At the r2SCAN+rVV10 level, BaLaNiRuO6 [I-4] shows a largest spin moment on one atom of 1.773 μB.